First-principles data

| Formula | System | Method | Remark | Result |
|---|---|---|---|---|
| adsorbate-free α-Al₂O₃(0001) | ordered monolayer of the sulfonic acid C12H26O3S (R-SO3H → RSO3* + H*, R = dodecyl, H* on a surface anion) | r2SCAN+rVV10 on rev-vdW-DF2 geometries | not checked against measurements; a small difference, which magnifies errors | differential reaction energy per molecule from 2.56 to 3.41 molecules/nm² (negative = favorable) -4.4 eV; differential reaction energy per molecule from 3.41 to 5.11 molecules/nm² (negative = favorable) -2.6 eV |
| bare TiN(100) | ordered monolayer of the phosphonic acid C8H19O3P (R-PO(OH)2 → RPO3* + H2, R = octyl) | r2SCAN+rVV10 on rev-vdW-DF2 geometries | not checked against measurements; a small difference, which magnifies errors | differential reaction energy per molecule from 3.20 to 3.74 molecules/nm² (negative = favorable) -1.8 eV; differential reaction energy per molecule from 3.74 to 4.48 molecules/nm² (negative = favorable) -3.0 eV |
| clean Mo(110) | inhibitor layer of CF3C2H4SH (bound by CF3C2H4SH → C3H4SF3* + ½ H2), 1.54 nm² surface unit cell | optB88-vdW//r2SCAN+rVV10 | r2SCAN+rVV10 missed its lab check on layers' densities and losses; its electronic state is in doubt | differential reaction energy per molecule between coverages of 0 and 0.7 nm⁻² -2.61 eV; differential reaction energy per molecule between coverages of 0.7 and 1.3 nm⁻² -2.71 eV; differential reaction energy per molecule between coverages of 1.3 and 2 nm⁻² -2.68 eV; differential reaction energy per molecule between coverages of 2 and 2.6 nm⁻² -2.74 eV; differential reaction energy per molecule between coverages of 2.6 and 3.3 nm⁻² -2.71 eV; differential reaction energy per molecule between coverages of 3.3 and 3.9 nm⁻² -2.75 eV |
| bare Ru(0001) | ordered monolayer of the phosphonic acid C11H26NO3P (R-PO(OH)2 → RPO3H* + ½ H2, R = 11-aminoundecyl) | optB88-vdW on rev-vdW-DF2 geometries | not checked against measurements; a small difference, which magnifies errors | differential reaction energy per molecule from 3.17 to 3.97 molecules/nm² (negative = favorable) -4.0 eV; differential reaction energy per molecule from 3.97 to 4.54 molecules/nm² (negative = favorable) -4.0 eV |
| adsorbate-free monoclinic HfO₂(1̄11) surface | ordered monolayer of the carboxylic acid C12H24O2 (R-COOH → RCOO* + H*, R = undecyl, H* on a surface anion) | r2SCAN+rVV10 on rev-vdW-DF2 geometries | not checked against measurements; a small difference, which magnifies errors | differential reaction energy per molecule from 2.29 to 4.58 molecules/nm² (negative = favorable) -2.6 eV |
| clean W(110) | inhibitor layer of hexafluoroacetylacetone (enol) (bound by Hhfac → C5HO2F6* + ½ H2), 1.48 nm² surface unit cell | r2SCAN+rVV10 | this method missed its lab check on layers' densities and losses | differential reaction energy per molecule between coverages of 0 and 0.7 nm⁻² -4.16 eV; differential reaction energy per molecule between coverages of 0.7 and 1.3 nm⁻² -4.46 eV; differential reaction energy per molecule between coverages of 1.3 and 2 nm⁻² -4.28 eV; differential reaction energy per molecule between coverages of 2 and 2.7 nm⁻² -2.03 eV |
| clean Ta(110) | ordered monolayer of the thiol C6H6S (R-SH → RS* + ½ H2, R = phenyl) | r2SCAN+rVV10 on rev-vdW-DF2 geometries | not checked against measurements; a small difference, which magnifies errors | differential reaction energy per molecule from 4.35 to 5.21 molecules/nm² (negative = favorable) -2.3 eV |
| bare rutile TiO2(110) | ordered monolayer of the thiol C12H26S (R-SH → RS* + H*, R = dodecyl, H* on a surface anion) | r2SCAN+rVV10 on rev-vdW-DF2 geometries | not checked against measurements; sensitive to the slab's thickness; a small difference, which magnifies errors; at one density or more, protons moved, so the layer isn't quite the equation's product | differential reaction energy per molecule from 2.61 to 3.49 molecules/nm² (negative = favorable) -2.0 eV |
| clean Ir(111) | ordered monolayer of the phosphonic acid C8H19O3P (R-PO(OH)2 → RPO3H* + ½ H2, R = octyl) | optB88-vdW on rev-vdW-DF2 geometries | not checked against measurements; a thicker slab probably binds a little more strongly; a small difference, which magnifies errors | differential reaction energy per molecule from 3.93 to 4.49 molecules/nm² (negative = favorable) -1.6 eV; differential reaction energy per molecule from 4.49 to 5.24 molecules/nm² (negative = favorable) -2.0 eV |
| clean Co(0001) | inhibitor layer of acetic acid (bound by AcOH → C2H3O2* + ½ H2), 1.47 nm² surface unit cell | rev-vdW-DF2//r2SCAN+rVV10 | r2SCAN+rVV10 missed its lab check on layers' densities and losses | differential reaction energy per molecule between coverages of 4.8 and 5.4 nm⁻² -1.03 eV; differential reaction energy per molecule between coverages of 5.4 and 6.1 nm⁻² -0.84 eV; differential reaction energy per molecule between coverages of 6.1 and 6.8 nm⁻² -0.23 eV; differential reaction energy per molecule between coverages of 6.8 and 7.5 nm⁻² 0.04 eV |
| amorphous Si3N4 with 4.3 NH2 and 4.3 NH per nm² | inhibitor layer of butanal (bound by butanal → C4H8O*, opening a bond of the surface), 1.16 nm² cell | HSE06-D3(BJ)//r2SCAN+rVV10 | r2SCAN+rVV10 missed its lab check on layers' densities and losses; one more molecule would fit; one patch of a glass that a learned potential made; the slab has a lower form; this layer may not form | differential reaction energy per molecule between coverages of 0 and 0.9 nm⁻² -1.67 eV; differential reaction energy per molecule between coverages of 0.9 and 1.7 nm⁻² -0.98 eV |
| adsorbate-free monoclinic WO₃(001) surface | ordered monolayer of the phosphonic acid C12H27O3P (R-PO(OH)2 → RPO3H* + H*, R = dodecyl, H* on a surface anion) | BEEF-vdW on rev-vdW-DF2 geometries | not checked against measurements; a small difference, which magnifies errors; at one density or more, protons moved, so the layer isn't quite the equation's product | differential reaction energy per molecule from 1.84 to 3.69 molecules/nm² (negative = favorable) -1.9 eV |
| clean Cu(111) | ordered monolayer of the carboxylic acid C7H6O2 (R-COOH → RCOO* + ½ H2, R = phenyl) | r2SCAN+rVV10 on rev-vdW-DF2 geometries | not checked against measurements; a small difference, which magnifies errors | differential reaction energy per molecule from 3.64 to 4.55 molecules/nm² (negative = favorable) -1.8 eV; differential reaction energy per molecule from 4.55 to 5.21 molecules/nm² (negative = favorable) -0.3 eV |
| bare wurtzite ZnO(10-10) | ordered monolayer of the phosphonic acid C12H27O3P (R-PO(OH)2 → RPO3H* + H*, R = dodecyl, H* on a surface anion) | r2SCAN+rVV10 on rev-vdW-DF2 geometries | not checked against measurements; a small difference, which magnifies errors; at one density or more, protons moved, so the layer isn't quite the equation's product | differential reaction energy per molecule from 2.39 to 2.98 molecules/nm² (negative = favorable) -3.9 eV |
| bare (111) surface of Cu₂O | ordered monolayer of the phosphonic acid C6H6F9O3P (R-PO(OH)2 → RPO3H* + H*, R = 1H,1H,2H,2H-perfluorohexyl, H* on a surface anion) | optB88-vdW on rev-vdW-DF2 geometries | not checked against measurements; a non-stoichiometric surface may be more stable; a small difference, which magnifies errors; at one density or more, a proton has passed between the heads, so the equation gives their average form; at one density or more, includes a rearrangement of the surface; at one density or more, protons moved, so the layer isn't quite the equation's product | differential reaction energy per molecule from 1.61 to 2.15 molecules/nm² (negative = favorable) -3.1 eV |
| a-SiO₂ with a surface OH coverage of 4.1 per nm² | inhibitor layer of (tert-butyl)(dimethylamino)dimethylsilane (bound by SiMe2(tBu)(NMe2) + H* → SiC6H15* + C2H7N), 1.45 nm² surface unit cell | r2SCAN+rVV10 | this method missed its lab check on layers' densities and losses; one patch of a glass that a learned potential made; the slab has a lower form | differential reaction energy per molecule between coverages of 0 and 0.7 nm⁻² -1.19 eV; differential reaction energy per molecule between coverages of 0.7 and 1.4 nm⁻² -1.04 eV; differential reaction energy per molecule between coverages of 1.4 and 2.1 nm⁻² -0.75 eV; differential reaction energy per molecule between coverages of 2.1 and 2.8 nm⁻² -0.14 eV |
| (OH + H)/Si(100)-(2×1) (1 OH and 1 H per dimer, all OH on the same side of the row) | inhibitor layer of butanethiol (bound by BuSH + OH* → C4H9S* + H2O), 1.18 nm² surface unit cell | rev-vdW-DF2//r2SCAN+rVV10 | r2SCAN+rVV10 missed its lab check on layers' densities and losses; this layer may not form | differential reaction energy per molecule between coverages of 0 and 0.8 nm⁻² -0.25 eV; differential reaction energy per molecule between coverages of 0.8 and 1.7 nm⁻² -0.26 eV; differential reaction energy per molecule between coverages of 1.7 and 2.5 nm⁻² -0.12 eV; differential reaction energy per molecule between coverages of 2.5 and 3.4 nm⁻² -0.14 eV |
| bare NiAl(110) | inhibitor layer of aniline (bound by aniline → C6H6N* + ½ H2), 0.92 nm² cell | RPBE//r2SCAN+rVV10 | r2SCAN+rVV10 missed its lab check on layers' densities and losses | differential reaction energy per molecule between coverages of 0 and 1.1 nm⁻² 0.55 eV; differential reaction energy per molecule between coverages of 1.1 and 2.2 nm⁻² 0.71 eV; differential reaction energy per molecule between coverages of 2.2 and 3.2 nm⁻² 0.62 eV; differential reaction energy per molecule between coverages of 3.2 and 4.3 nm⁻² 0.89 eV; differential reaction energy per molecule between coverages of 4.3 and 5.4 nm⁻² 3.24 eV |